First-principles data

| Crystal | Symmetry | System | Functional | Remark | Result |
|---|---|---|---|---|---|
| TiN | P63/mmc | started as wurtzite | SCAN | - | N(E) within ~0.2 eV of E_F 0.475 states/eV per atom; average band velocity magnitude at E_F 4.977 10⁵ m/s; relative energy (rocksalt phase = 0) 115.7 meV atom⁻¹ |
| MoSTe | P-6m2 | - | LDA | - | atomic volume 20.5 Å³ per atom |
| ordered Ta0.5Nb0.5W2 | P-3m1 | - | PBEsol | - | atomic volume 16.2 Å³ per atom |
| ordered Cd0.2Hg0.8Se0.2Te0.8 | R3m | (11-20) plane strained biaxially by +1.5% | PBEsol | - | atomic volume 33.8 Å³ per atom |
| Au2NiIn | I-4m2 | on the lattice of Au2AgIn | HSE06 | - | N(E) within ~0.2 eV of E_F 0.289 states/eV per atom; electron spin polarization in an energy window around E_F -8.63 %; largest single-site spin moment (m_max) 0.995 μB |
| copper gallium oxide | I-42d | - | HSE06 | doubtful: it includes the strain energy of another functional's geometry | heat of formation -1.29 eV atom⁻¹ |
| YNi4Al | Cmmm | - | PBEsol | - | bulk modulus B_0 154 GPa |
| Ag2PbSeTe2 | Cmc21 | - | PBEsol | without LO-TO splitting | ω_max(Γ) 161 cm⁻¹ |